Calculated properties

crystal & symmetry & case & method & remark & result \\
\hline
YPt6B2 & P-31m & Ga substituting for B, 1 in 6 & DFT (PBEsol) & - & electronic density of states near the Fermi level (within about 0.4 eV) 0.320 states/eV per atom \\
Mo$_4$Pd$_7$Pt intermetallic & C2, monoclinic & - & rMS-RPBEl & - & electronic density of states near the Fermi level (within about 0.4 eV) 0.636 states/eV per atom \\
ordered Hf$_2$Sn$_{0.5}$Ge$_{0.5}$ & P4/mcc, tetragonal & Al at the Ge position, doped with 25% aluminum & r²SCAN+D3(BJ)-ATM & - & electronic density of states near the Fermi level (within about 0.4 eV) 0.474 states/eV per atom \\
BaRh2Sb & R-3m & - & HSEsol & - & electronic density of states near the Fermi level (within about 0.4 eV) 0.304 states/eV per atom \\
SrTaIr$_2$Al intermetallic & I$\bar{4}$m2, tetragonal & - & DFT (LDA) & - & electronic density of states near the Fermi level (within about 0.4 eV) 0.747 states/eV per atom \\
PuAl$_3$ intermetallic & Pm$\bar{3}$m, cubic & neutral Al-site vacancy, 32 atoms/cell & DFT (r2SCAN) & not the ground state & electronic density of states near the Fermi level (within about 0.4 eV) 0.882 states/eV per atom; degree of spin polarisation around E$_F$ 52.21 %; M$_{tot}$ per cell 42.86 Bohr magnetons; largest atomic spin magnetic moment 5.084 Bohr magnetons \\
SmPdP (samarium palladium phosphide) & P6$_3$/mmc, hexagonal & Cu at the Pd position, 1-in-8 replacement & DFT (PBEsol) & - & electronic density of states near the Fermi level (within about 0.4 eV) 2.502 states/eV per atom; degree of spin polarisation around E$_F$ 90.34 %; M$_{tot}$ per cell 43.82 Bohr magnetons; largest atomic spin magnetic moment 5.476 Bohr magnetons \\
PuH$_3$ (plutonium(III) hydride) & P6$_3$/mmc, hexagonal & Hf at the Pu position, 1-in-6 replacement & hybrid DFT (HSE06) & - & electronic density of states near the Fermi level (within about 0.4 eV) 0.073 states/eV per atom; degree of spin polarisation around E$_F$ 15.95 %; M$_{tot}$ per cell 25.16 Bohr magnetons; largest atomic spin magnetic moment 4.222 Bohr magnetons \\
HfPdSb (hafnium palladium antimonide) & Pnma, orthorhombic & - & hybrid DFT (HSE06) & - & electronic density of states near the Fermi level (within about 0.4 eV) 0.314 states/eV per atom \\
BaPtSi$_3$ (barium platinum silicide) & I4mm, tetragonal & - & MN15-L & - & electronic density of states near the Fermi level (within about 0.4 eV) 0.316 states/eV per atom \\
SrMgIn$_2$Al intermetallic & I$\bar{4}$m2, tetragonal & neutral Sr-on-In antisite defect, 25 atoms/cell & r²SCAN+SOC & - & electronic density of states near the Fermi level (within about 0.4 eV) 0.318 states/eV per atom \\
BaAg$_2$ intermetallic & Cmmm, orthorhombic & In at the Ag position, 1-in-16 replacement & DFT (PBEsol) & - & electronic density of states near the Fermi level (within about 0.4 eV) 0.486 states/eV per atom \\
DyPtGa intermetallic & Pnma, orthorhombic & - & hybrid DFT (HSE06) & - & electronic density of states near the Fermi level (within about 0.4 eV) 0.421 states/eV per atom; degree of spin polarisation around E$_F$ 7.02 %; largest atomic spin magnetic moment 5.049 Bohr magnetons \\
Yb$_2$Sn intermetallic & P6$_3$/mmc, hexagonal & - & r²SCAN-L & - & electronic density of states near the Fermi level (within about 0.4 eV) 0.132 states/eV per atom \\
WSeTe & - & Ga at the W position in a sheet, doped with 25% gallium & DFT (PBEsol) & - & electronic density of states near the Fermi level (within about 0.4 eV) 0.385 states/eV per atom \\
HfPd$_9$Zn$_2$ intermetallic & P4/mmm, tetragonal & Ag at the Pd position (site 2 of 4), 1-in-36 replacement & DFT (r2SCAN) & - & electronic density of states near the Fermi level (within about 0.4 eV) 0.733 states/eV per atom \\
NbSe$_3$ (niobium triselenide) & P2$_1$/m, monoclinic & - & TM & - & electronic density of states near the Fermi level (within about 0.4 eV) 0.332 states/eV per atom \\
Ta$_2$SnSe$_4$ (tantalum tin selenide) & Cm, monoclinic & neutral Se-site vacancy (3-fold site), 35 atoms/cell & BEEF-vdW & - & electronic density of states near the Fermi level (within about 0.4 eV) 0.391 states/eV per atom \\
Pt$_5$Zn intermetallic & P4/mmm, tetragonal & - & hybrid DFT (HSE06) & - & electronic density of states near the Fermi level (within about 0.4 eV) 0.769 states/eV per atom \\
Cu$_3$BiS$_4$ (copper bismuth sulfide) & Pmn2$_1$, orthorhombic & - & r²SCAN+D3(BJ)-ATM & - & electronic density of states near the Fermi level (within about 0.4 eV) 0.645 states/eV per atom \\
ZrInSeS & R3m & - & DFT (LDA) & - & electronic density of states near the Fermi level (within about 0.4 eV) 0.425 states/eV per atom \\
PtPd$_3$Al$_3$Si (platinum palladium aluminum silicide) & R3, rhombohedral & Ni at the Pt position, 1-in-4 replacement & DFT (r2SCAN) & - & electronic density of states near the Fermi level (within about 0.4 eV) 0.238 states/eV per atom \\
CaRu$_2$Ga$_3$ intermetallic & Cmcm, orthorhombic & - & MS-B86bl & - & electronic density of states near the Fermi level (within about 0.4 eV) 0.548 states/eV per atom \\
YHfIr$_2$ intermetallic & Immm, orthorhombic & - & HSE12s & - & electronic density of states near the Fermi level (within about 0.4 eV) 0.405 states/eV per atom \\
body-centered cubic wolfram & - & Na on a lattice site, 1-in-32 replacement & hybrid DFT (HSE06) & - & electronic density of states near the Fermi level (within about 0.4 eV) 0.323 states/eV per atom \\
TiMoN$_2$ (titanium molybdenum nitride) & P$\bar{3}$m1, trigonal & - & DFT (r2SCAN) & - & electronic density of states near the Fermi level (within about 0.4 eV) 0.395 states/eV per atom \\
Ta3NbW8 & P3m1 & neutral Ta vacancy (next to 1 Nb and 7 W), 36-atom cell & HSE03 & - & electronic density of states near the Fermi level (within about 0.4 eV) 0.470 states/eV per atom \\
Ta2Ti5WMo4 & I4/mmm & - & hybrid DFT (HSE06) & - & electronic density of states near the Fermi level (within about 0.4 eV) 1.010 states/eV per atom \\
CoPd$_4$Pt$_4$ intermetallic & Cm, monoclinic & - & DFT (r2SCAN) & - & electronic density of states near the Fermi level (within about 0.4 eV) 1.020 states/eV per atom; degree of spin polarisation around E$_F$ -21.74 %; largest atomic spin magnetic moment 2.311 Bohr magnetons \\
TaW$_5$Mo$_2$ intermetallic & Pbam, orthorhombic & neutral Ta-site vacancy, 32 atoms/cell & hybrid DFT (HSE06) & - & electronic density of states near the Fermi level (within about 0.4 eV) 0.449 states/eV per atom \\
MgYRh & P31m & Zr substituting for Y, 1 in 9 & optB86b-vdW & - & electronic density of states near the Fermi level (within about 0.4 eV) 0.591 states/eV per atom \\
Ni$_6$Pt$_2$LaCaB$_2$ & P6/mmm, hexagonal & neutral Ca-on-Pt antisite defect, 36 atoms/cell & DFT (PBEsol) & doubtful: the average over energy may be far from the value at the Fermi level itself, and can even change the other way & electronic density of states near the Fermi level (within about 0.4 eV) 0.394 states/eV per atom \\